With r²SCAN+rVV10, we obtain for Cu2BeSiS4 [I-42m] a calculated density of 3.69 g/cc, an energy above the convex hull of competing phases of 35 meV atom⁻¹ and an atomization energy per atom of 4.37 eV per atom.
Calculations on Ta3Ni7 [P-1] with DFT-r2SCAN yield a calculated density of 12.72 g/cc, an energy above the convex hull of competing phases of 21 meV atom⁻¹, an atomization energy per atom of 5.95 eV per atom and a density of states at the Fermi level of 0.63 per eV per atom.
With DFT-r2SCAN, we obtain for La6Rh3Au [P21/m] a calculated density of 7.49 g/cc, an energy above the convex hull of competing phases of 10 meV atom⁻¹, an atomization energy per atom of 5.04 eV per atom and a density of states at the Fermi level of 0.57 per eV per atom.
With DFT-r2SCAN, we obtain for orthorhombic PbZrO<sub>3</sub> [#38] a calculated density of 7.84 g/cc, an energy above the convex hull of competing phases of 41 meV atom⁻¹ and an atomization energy per atom of 6.11 eV per atom. In experiments on PbZrO3 (Pbam), the density is 8.3 g/cm³.
Calculations on A15 V<sub>3</sub>Ge with r²SCAN+rVV10 yield a calculated density of 7.10 g/cc, an energy above the convex hull of competing phases of -74 meV atom⁻¹, an atomization energy per atom of 5.12 eV per atom and a density of states at the Fermi level of 1.31 per eV per atom.
Calculations on cubic Pb<sub>6</sub>SiO<sub>8</sub> [#216] with r²SCAN+rVV10 yield a calculated density of 7.91 g/cc, an energy above the convex hull of competing phases of 33 meV atom⁻¹ and an atomization energy per atom of 4.70 eV per atom.
With DFT-r2SCAN, we obtain for rhombohedral ordered Mg<sub>0.5</sub>Cd<sub>0.5</sub>Te<sub>0.5</sub>Se<sub>0.5</sub> [#160] a calculated density of 4.62 g/cc, an energy above the convex hull of competing phases of 65 meV atom⁻¹ and an atomization energy per atom of 2.85 eV per atom.
Calculations on trigonal Ni<sub>2</sub>Cu [#164] with DFT-r2SCAN yield a calculated density of 9.29 g/cc, an energy above the convex hull of competing phases of 37 meV atom⁻¹, an atomization energy per atom of 4.36 eV per atom and a density of states at the Fermi level of 1.13 per eV per atom.
With r²SCAN+rVV10, we obtain for trigonal ordered CdSe<sub>0.5</sub>S<sub>0.5</sub> [#156] a calculated density of 5.23 g/cc, an energy above the convex hull of competing phases of 7 meV atom⁻¹ and an atomization energy per atom of 2.86 eV per atom.
Calculations on orthorhombic MgGeN<sub>2</sub> with DFT-r2SCAN yield a calculated density of 4.42 g/cc, an energy above the convex hull of competing phases of -255 meV atom⁻¹ and an atomization energy per atom of 4.53 eV per atom. In the lab, it shows a density of 4.41 g/cm³ (X-ray density, X-ray powder diffraction).
With r²SCAN+rVV10, we obtain for CaRu15C64O64 [C2/m] a calculated density of 2.51 g/cc, an energy above the convex hull of competing phases of 281 meV atom⁻¹ and an atomization energy per atom of 6.09 eV per atom.
With r²SCAN+rVV10, we obtain for Cu2GeTeS2 [Imm2] a calculated density of 5.27 g/cc, an energy above the convex hull of competing phases of 26 meV atom⁻¹ and an atomization energy per atom of 3.78 eV per atom.
With r²SCAN+rVV10, we obtain for Ba3Sc2O6 [I4/mmm] a calculated density of 5.45 g/cc, an energy above the convex hull of competing phases of -6 meV atom⁻¹ and an atomization energy per atom of 6.32 eV per atom.
With DFT-r2SCAN, we obtain for hexagonal Tm<sub>5</sub>Si<sub>3</sub>C [#193] a calculated density of 8.33 g/cc, an energy above the convex hull of competing phases of 33 meV atom⁻¹ and a density of states at the Fermi level of 0.66 per eV per atom.
With DFT-r2SCAN, we obtain for hexagonal SrRh<sub>3</sub>Zn<sub>2</sub> [#191] a calculated density of 8.39 g/cc, an energy above the convex hull of competing phases of 16 meV atom⁻¹, an atomization energy per atom of 3.90 eV per atom and a density of states at the Fermi level of 0.81 per eV per atom.
With DFT-r2SCAN, we obtain for ScRuGa2 [P21/m] a calculated density of 7.24 g/cc, an energy above the convex hull of competing phases of 22 meV atom⁻¹, an atomization energy per atom of 4.61 eV per atom and a density of states at the Fermi level of 0.42 per eV per atom.
With r²SCAN+rVV10, we obtain for tetragonal Sc<sub>2</sub>Ti<sub>2</sub>O<sub>7</sub> [#82] a calculated density of 4.14 g/cc, an energy above the convex hull of competing phases of 69 meV atom⁻¹ and an atomization energy per atom of 7.02 eV per atom.
Calculations on ThCr2Si2-type SrCo<sub>2</sub>Si<sub>2</sub> [#139] with DFT-r2SCAN yield a calculated density of 5.26 g/cc, an energy above the convex hull of competing phases of -10 meV atom⁻¹, an atomization energy per atom of 4.57 eV per atom and a density of states at the Fermi level of 0.32 per eV per atom.
With DFT-r2SCAN, we obtain for monoclinic Li<sub>2</sub>ZnSnSe<sub>4</sub> [#7] a calculated density of 4.28 g/cc, an energy above the convex hull of competing phases of -16 meV atom⁻¹ and an atomization energy per atom of 3.20 eV per atom. When it is measured, the density is 4.362 g/cm³ (monoclinic, calculated from X-ray cell).
With DFT-r2SCAN, we obtain for Y3AgS [Pnma] a calculated density of 5.28 g/cc, an energy above the convex hull of competing phases of 31 meV atom⁻¹, an atomization energy per atom of 4.66 eV per atom and a density of states at the Fermi level of 0.55 per eV per atom.
Calculations on hexagonal SrHf<sub>3</sub>N<sub>4</sub> [#194] with DFT-r2SCAN yield a calculated density of 11.02 g/cc, an energy above the convex hull of competing phases of 14 meV atom⁻¹, an atomization energy per atom of 6.76 eV per atom and a density of states at the Fermi level of 0.20 per eV per atom.
With DFT-r2SCAN, we obtain for rhombohedral Mn<sub>6</sub>Fe<sub>7</sub> [#160] a calculated density of 7.21 g/cc, an energy above the convex hull of competing phases of 70 meV atom⁻¹, an atomization energy per atom of 3.93 eV per atom and a density of states at the Fermi level of 0.60 per eV per atom.
Calculations on MgBeSn2As4 [I-42m] with r²SCAN+rVV10 yield a calculated density of 4.84 g/cc, an energy above the convex hull of competing phases of 15 meV atom⁻¹ and an atomization energy per atom of 3.42 eV per atom.
With r²SCAN+rVV10, we obtain for monoclinic Ag<sub>2</sub>TiTe<sub>3</sub> [#12] a calculated density of 6.84 g/cc, an energy above the convex hull of competing phases of 42 meV atom⁻¹ and an atomization energy per atom of 3.54 eV per atom.